DFT results

| Formula | Space group | System | experimental value | Method | Remark | Result |
|---|---|---|---|---|---|---|
| Ag2TaNbO6 | R3, No. 146 | - | - | MACE-MPA-0 (machine-learned potential) | - | elastic stiffness constant C44 29.48 GPa; ν_VRH 0.357; polycrystalline longitudinal sound velocity 4.782 km s⁻¹; transverse acoustic velocity vT in polycrystalline form 2.255 km s⁻¹; Debye characteristic temperature from elastic data 323.9 K |
| TlBiS2 (thallium bismuth sulfide) | P63/mmc, No. 194 | fixed TlInS2 cell | - | SevenNet-0 (machine-learned potential) | - | elastic stiffness constant C44 27.16 GPa; ν_VRH 0.380; polycrystalline longitudinal sound velocity 3.272 km s⁻¹; transverse acoustic velocity vT in polycrystalline form 1.439 km s⁻¹; Debye characteristic temperature from elastic data 165.8 K |
| Hg3Zn3S5Te | P3m1 | - | - | Stillinger-Weber (force field) | - | elastic stiffness constant C44 23.37 GPa; ν_VRH 0.350; polycrystalline longitudinal sound velocity 4.479 km s⁻¹; transverse acoustic velocity vT in polycrystalline form 2.152 km s⁻¹; Debye characteristic temperature from elastic data 250.6 K |
| Sn2SbBr | P-6m2, No. 187 | fixed Sn2SbCl cell | - | LDA | doubtful: differences from other cells or methods may come from unequal k-meshes, smearings or other settings | elastic stiffness constant C44 39.27 GPa |
| Sn2GeS3 | P-3m1, No. 164 | - | - | PBEsol | - | elastic stiffness constant C44 58.87 GPa; ν_VRH 0.252; polycrystalline longitudinal sound velocity 4.764 km s⁻¹; transverse acoustic velocity vT in polycrystalline form 2.742 km s⁻¹; Debye characteristic temperature from elastic data 323.1 K |
| rock salt zirconium nitride | Fm-3m, No. 225 | - | C44 138 GPa (rock salt), Poisson's ratio 0.25, Debye temperature 515 K (B1, calorimetric, computed per mole of metal atoms, not per mole of all atoms, low-temperature specific heat) | r2SCAN | - | elastic stiffness constant C44 127.8 GPa; ν_VRH 0.248; polycrystalline longitudinal sound velocity 8.119 km s⁻¹; transverse acoustic velocity vT in polycrystalline form 4.697 km s⁻¹; Debye characteristic temperature from elastic data 676.7 K |
| Cd3Zn3Se2Te4 | P3m1, No. 156 | - | - | Stillinger-Weber (force field) | - | elastic stiffness constant C44 18.70 GPa |
| Sn3C2Ge | P63mc | - | - | PET-OMat-S (machine-learned potential) | - | elastic stiffness constant C44 35.85 GPa; ν_VRH 0.296; Vickers hardness (empirical model) 5.330 GPa; polycrystalline longitudinal sound velocity 4.442 km s⁻¹; transverse acoustic velocity vT in polycrystalline form 2.392 km s⁻¹; Debye characteristic temperature from elastic data 291.4 K |
| HS | P41212 | - | - | SevenNet-l3i5+D3(BJ) (machine-learned potential) | - | elastic stiffness constant C44 8.18 GPa; ν_VRH 0.281 |
| BaCaHf2O6 | P4/mmm, No. 123 | - | - | SevenNet-l3i5 (machine-learned potential) | - | elastic stiffness constant C44 65.66 GPa; ν_VRH 0.270; polycrystalline longitudinal sound velocity 6.188 km s⁻¹; transverse acoustic velocity vT in polycrystalline form 3.474 km s⁻¹; Debye characteristic temperature from elastic data 473.9 K |
| Fe2CoPd | P4/mmm, No. 123 | - | - | SevenNet-l3i5 (machine-learned potential) | doubtful: it relaxed to a cell whose proportions differ from the given one's by over 8% | elastic stiffness constant C44 97.91 GPa |
| MgCdZnS3 | P3m1, No. 156 | - | - | SevenNet-l3i5 (machine-learned potential) | - | elastic stiffness constant C44 16.00 GPa; ν_VRH 0.352; polycrystalline longitudinal sound velocity 4.817 km s⁻¹; transverse acoustic velocity vT in polycrystalline form 2.302 km s⁻¹; Debye characteristic temperature from elastic data 270.7 K |
| Mn6NiAlC2 | P4/mmm, No. 123 | - | - | PET-OMat-S (machine-learned potential) | - | elastic stiffness constant C44 64.09 GPa |
| MgZn5O6 | R3 | - | - | MACE-MPA-0+D3(BJ) (machine-learned potential) | - | elastic stiffness constant C44 35.57 GPa |
| RbSn2AsBr2 | P-6m2 | - | - | PET-OMat-S (machine-learned potential) | - | elastic stiffness constant C44 13.07 GPa; ν_VRH 0.318; polycrystalline longitudinal sound velocity 2.889 km s⁻¹; transverse acoustic velocity vT in polycrystalline form 1.492 km s⁻¹; Debye characteristic temperature from elastic data 154.4 K |
| CdSe | P3221 | - | - | PBE | - | elastic stiffness constant C44 19.03 GPa |